formula; space group; case; method; result
Hf₂Ta₃NbC₆; Pm; -3% biaxial strain in the (001) plane; DFT-r2SCAN; "longest Nb bond length in the first coordination shell 2.226 angstrom; lattice strain perpendicular to the (001) planes 1.950 %"
ordered Ta₀.₃₇₅Nb₀.₆₂₅N; Imm2; -; DFT-PBE; longest Nb bond length in the first coordination shell 2.233 angstrom
TiNbAl₆; Cmmm; -1% uniaxial strain along [100]; DFT-PBE; "longest Nb bond length in the first coordination shell 2.893 angstrom; strain averaged over the two transverse directions 0.113 %"
VNbO₄; Pc; -0.8% biaxial strain in the (001) plane; DFT-PBEsol; "longest Nb bond length in the first coordination shell 2.062 angstrom; lattice strain perpendicular to the (001) planes 0.746 %"
TiHf₂NbO₈; Cmm2; -; DFT (LDA); longest Nb bond length in the first coordination shell 2.026 angstrom
HfTaNb₄N₆; Pm; -3.6% uniaxial strain along [010]; DFT-r2SCAN; "longest Nb bond length in the first coordination shell 2.266 angstrom; strain averaged over the two transverse directions 0.900 %"
Ti₂Nb₂CN₃; Pmmm; +1% biaxial strain in the (100) plane; DFT-PBEsol; "longest Nb bond length in the first coordination shell 2.202 angstrom; lattice strain perpendicular to the (100) planes -0.617 %"
Ti₂NbVN₄; C2/m; +1.6% biaxial strain in the (100) plane; DFT-r2SCAN; "longest Nb bond length in the first coordination shell 2.176 angstrom; lattice strain perpendicular to the (100) planes -1.298 %"
ordered NbW₀.₅Mo₀.₅; Pmm2; -1% biaxial strain in the (001) plane; DFT-PBE; "longest Nb bond length in the first coordination shell 3.285 angstrom; lattice strain perpendicular to the (001) planes 1.119 %"
Nb₂TaGeO₈; Pmm2; at 8 GPa; DFT-PBEsol; "longest Nb bond length in the first coordination shell 2.199 angstrom; ΔV/V -5.559 %"
ZrTaNbN3; C2/c; +1% uniaxial strain along [001]; DFT-PBE; "longest Nb bond length in the first coordination shell 2.333 angstrom; strain averaged over the two transverse directions -0.306 %"
NbO2; C2/m; +2.25% biaxial strain in the (001) plane; DFT-PBE; "longest Nb bond length in the first coordination shell 2.585 angstrom; lattice strain perpendicular to the (001) planes -1.490 %"
TaNbO₅; P2₁/m; +1.6% biaxial strain in the (001) plane; DFT-PBE; "longest Nb bond length in the first coordination shell 2.232 angstrom; lattice strain perpendicular to the (001) planes -1.279 %"
InNbO₄; Cmmm; -1% biaxial strain in the (001) plane; DFT-PBEsol; "longest Nb bond length in the first coordination shell 2.016 angstrom; lattice strain perpendicular to the (001) planes 0.639 %"
TiNbO₄; Pmma; -2.25% uniaxial strain along [010]; DFT-r2SCAN; "longest Nb bond length in the first coordination shell 2.082 angstrom; strain averaged over the two transverse directions 0.942 %"
NbW₂MoSe₈; Imm2; at 4.5 GPa; PBE+D3(BJ); "longest Nb bond length in the first coordination shell 2.547 angstrom; ΔV/V -6.562 %"